Hf₂Pd on GaN(0001) by r²SCAN → areal energy density of the interface -0.34 J/m^2
Gd₂BiO₂(001)/TiSe(101̄0) by r2SCAN+rVV10 → work of separation (WoS) 1.81 J/m^2, minimum atom–atom distance between film and substrate 2.77 angstrom, contact potential difference Φ(film) − Φ(substrate) 0.17 eV
Ni(111)/LaCuOSe(101) by r2SCAN+rVV10 → minimum atom–atom distance between film and substrate 1.93 angstrom, interface dipole 1.23 eV
rhombohedral GeTe(112̄0)/RbErO₂(101̄4) by r2SCAN+rVV10 → work of separation (WoS) 0.57 J/m^2, minimum atom–atom distance between film and substrate 1.80 angstrom, interface dipole 2.29 eV
SrF₂(111)/1L MoS₂ by r2SCAN+rVV10 (remark: an idealized interface; this method failed its lab check) → inverse interfacial capacitance density including ionic relaxation 6.3 m²/F, relaxed-ion EOT penalty 2.2 angstrom
Sb₂Te(0001)/NbO(110) by r2SCAN+rVV10 → work of separation (WoS) 1.90 J/m^2, minimum atom–atom distance between film and substrate 2.79 angstrom, contact potential difference Φ(film) − Φ(substrate) 1.50 eV
a-Al₂O₃ with a Zn₃Sb metal gate by r2SCAN with HSE06 band edges (remark: a learned potential made the glass; doubtful) → p-type Schottky barrier 4.477 eV
ErSi on SiGe(110) by r²SCAN → areal energy density of the interface 0.94 J/m^2
cubic NbN(100)/YScO₃(001) by r2SCAN+rVV10 (remark: this method failed a lab check: work of separation) → work of separation (WoS) 2.24 J/m^2
Bi(0001) bonded to BiOCl(001) by r2SCAN+rVV10 with HSE06 band edges → n-type Schottky barrier -0.01 eV
GaN/a-Ga₀.₈Ta₀.₂O₁.₇ interface by r2SCAN with hybrid band edges (remark: a learned potential made the glass; this method failed a lab check: barrier for electrons) → CBO (insulator relative to the semiconductor) 0.99 eV
Bi(0001) on MgF2(110) (rutile structure) by r2SCAN+rVV10 → metal–substrate distance 2.49 angstrom
a-Al₂O₃ with a largely disordered Mg₃Tl metal gate, with 4.5 interfacial O atoms per nm² by r²SCAN (remark: a learned potential made the glass; this method failed its lab check) → metal gate effective work function 3.064 eV
Ir(001) bonded to SrO-terminated SrTiO₃(001) by r2SCAN+rVV10 (remark: the interface didn't stay intact) → metal–substrate distance 2.26 angstrom
Zr3Ir on 4H-SiC(0001) by r²SCAN → areal energy density of the interface 0.59 J/m^2
TiO₂(100) [P4₂/mnm]/monoclinic Ga₂O₃(100) heterointerface by r2SCAN+rVV10 with HSE06 band edges → VBM of the film relative to the substrate 0.26 eV, CBM of the film relative to the substrate -0.53 eV